Calculated properties

With DFT-HSE06, we obtain for MoAsP (space group No. 31) (remark: doubtful: it includes the strain energy of another functional's geometry) an enthalpy of mixing ΔH$_{mix}$ from the P-6m2 end members MoAs$_{2}$ and MoP$_{2}$ of 10.29 meV/atom.